| Formula | Space group | Case | Theory | Result |
|---|---|---|---|---|
| AsTeI | P3m1 | start: r²SCAN | G0W0@r2SCAN | minimum over k of E_c(k) − E_v(k) in r2SCAN-based G0W0 1.55 eV; lowest direct bandgap relative to the fundamental bandgap (one-shot GW from r2SCAN) 0.10 eV |
| Ta₄KO₉F₃ | P2₁3 | - | PBEsol | max. thickness-shear k² 0.0 %; largest transverse piezoelectric stress coefficient e31,f of a film clamped in plane 0.01 C m⁻²; max. harvester FoM e31,f²/ε 0.0 GPa |
| YZn2Ge2 | I4/mmm | - | r2SCAN, for the best-conducting or the mean polarisation | lowest plasmon energy (best-conducting or mean polarization) 14.85 eV |
| AuSr | Cmcm | - | PBEsol | ω_ln 8.4 meV; electron–phonon coupling constant times mean square phonon energy 25 meV² |
| BiLuBaS₄ | Pnma | - | PBEsol | total (electronic + ionic) dielectric constant 22.1 |
| Ca₇H₁₂Cl₂ | P6̄ | - | r2SCAN, static, by perturbation theory | maximum static SHG coefficient for parallel polarizations 0.23 pm/V; powder-averaged static SHG coefficient 0.16 pm/V |
| BaMg2Cu2 | I4/mmm | - | r2SCAN | calculated band-gap energy 0.00 eV |
| CuBiTe₃ | R3m | - | PBE | density 7.01 g cm⁻³; energy relative to competing phases 131 meV atom⁻¹; atomization energy per atom 2.67 eV/atom; density of states at the Fermi energy 0.83 per eV per atom |
| NdZnSbO | P4/nmm | - | r2SCAN | ΔH_f -1.86 eV/atom |
| Bi₈CuPt₃ | R3̄ | - | r2SCAN+rVV10, from the optical spectrum | ħω_p (Drude) 3.74 eV |
| SrZnAsF | P4/nmm | - | r2SCAN+rVV10 | calculated band-gap energy 1.06 eV |
| MoTeO₅ | Ima2 | - | r2SCAN+rVV10 | average volume per atom 15.4 Å³/atom |
| PbAg₂Br₄ | C2/m | - | r2SCAN | density 5.94 g cm⁻³; energy relative to competing phases 25 meV atom⁻¹ |
| PdAs | P63/mmc | - | r2SCAN | density 8.64 g cm⁻³; energy relative to competing phases 67 meV atom⁻¹; atomization energy per atom 3.78 eV/atom; density of states at the Fermi energy 0.43 per eV per atom |
| Zr₂CN | P4/mmm | - | PBEsol, fully quasi-harmonic | PBEsol orientation-averaged coefficient of linear thermal expansion α at 300 K in the full quasiharmonic approximation 6.2 10⁻⁶/K |
| Li₃LuB₂O₆ | P3̄ | - | HSE06 | total (electronic + ionic) dielectric constant 13.7 |